* Ge(001) 2×1 surface without co-adsorbates, reaction SiH2Cl* → SiHCl* + H* (decomposition of an adsorbed fragment; the group's H moves to a surface Ge atom that is three or more bonds from its site, and its Si atom bonds to a surface Ge atom that is two bonds from its site) at the two atoms of one dimer (Ge-SiH2Cl and Ge-Cl), periodic surface cell, 2.56 nm²: r2SCAN+rVV10 (remark: a state with two lone dangling bonds may have a lower, spin-polarized form; other bonds change too; the reference surface relaxed to a lower form) ΔE$_{ZPE}$ of the reaction -0.01 eV
* amorphous InGaZnO4 with 6.9 OH per nm², gain peak (mostly the symmetric C-H stretch of CH3 bonded to Sn) in the infrared difference spectrum (after less before, reacting groups only, field normal to the surface, 20 cm-1 line width) of the step O-SnMe3* + H2O → O-SnMe2(OH)* + CH4 (earlier: SnMe4 binds at O-H and loses Me as CH4), 1.2 nm² cell: r2SCAN+rVV10 (remark: such values missed their lab check in r2SCAN+rVV10; one small patch, and a learned potential made the glass; the product may have lower forms) band position (harmonic approximation) 3040 1/cm
* cubic Y2O3 (space group Ia-3), vacancy of O next to a vacancy of Y, charge -2, spin 1/2, on the Y site with 6 O at a mean 2.28 Å, about C1 symmetry, nucleus: O with 4 Y at 2.28 to 2.30 Å, 4.58 Å from the atom with the most spin: PBEsol on HSE06 geometries isotropic hyperfine parameter a for ¹⁷O -10.8 MHz, anisotropic ¹⁷O hyperfine coupling constant b (A∥ = a + 2b) -1.31 MHz, ¹⁷O C$_{Q}$ -1.05 MHz, local spin population from Voronoi analysis 0.036 electrons
* V_O–N complex near the a-Al$_{2}$O$_{3}$/bixbyite In$_{2}$O$_{3}$(001) interface, 1.2 Å from interface 1 on the amorphous Al$_{2}$O$_{3}$ side: r²SCAN (remark: one site in one model; a metastable level in HSE06; includes a wider rearrangement of the stack; the same calculation in HSE06 missed its lab check) +4/+3 ionization level above the VBM of bixbyite In$_{2}$O$_{3}$ 1.22 eV, +3/+2 ionization level above the VBM of bixbyite In$_{2}$O$_{3}$ 0.59 eV